Simulation summary

r2SCAN on HSE06 geometries run on h-boron nitride, magnesium at the boron position paired with silicon at the boron position, at the measured lattice, charge +1, spin 1/2, about C1 symmetry, nucleus: Si with 4 N at 1.63 to 1.99 Å, part of the defect, 4.05 Å from the atom with the most spin (remark: the isotropic part lacks core polarization) finished: ²⁹Si isotropic hf coupling (A_xx + A_yy + A_zz)/3 = -10.4 MHz, axial component b of the ²⁹Si hyperfine tensor (A∥ = a + 2b) = -2.68 MHz
HSE06 ΔSCF on r2SCAN+rVV10 geometries run on (101) surface of α-cristobalite SiO₂ with a single-silanol density of 4.9 nm⁻², C atom (in C2H6AlO; bonded to 3 H and Al) of the adsorbed product of the step O-AlMe2* + N2O → O-AlMe(OMe)* + N2 (earlier: AlMe3 monomer binds at O-H and loses Me as CH4), coverage 0.61 per nm² (remark: not checked against measurements; the product may have lower forms) finished: ΔE_B(C 1s) relative to gaseous Me3Al (reference C bound to 3 H and Al) = -0.34 eV
HSE06 hybrid DFT run on cubic magnesium oxide (MgO) (Fm-3m), gallium at the magnesium position paired with titanium at the magnesium position, charge 0, spin 1/2, about C2v symmetry, nucleus: Ti with 6 O at 2.05 to 2.34 Å, part of the defect and with the most spin (remark: this charge is never the stable one) finished: N↑ − N↓ in the atom's Voronoi cell = 0.994 electrons, s contribution to the site's PAW-sphere spin magnetisation = 0.008 electrons, local p-channel spin population (PAW-sphere projection) = 0.010 electrons, N_d↑ − N_d↓ in the atom's PAW sphere = 0.933 electrons
DD-PBE0 on HSE06 geometries run on C-type yttrium oxide, fluorine at the oxygen position paired with an interstitial hydrogen atom, charge -1, spin 1/2, about C1 symmetry, nucleus: F with 4 Y at 2.35 to 2.46 Å and 1 H at 2.48 Å, part of the defect, 2.35 Å from the atom with the most spin finished: isotropic ¹⁹F hyperfine coupling constant = 9.08 MHz, ¹⁹F axial hyperfine parameter (A∥ − a_iso)/2 = 1.59 MHz, N↑ − N↓ in the atom's Voronoi cell = 0.004 electrons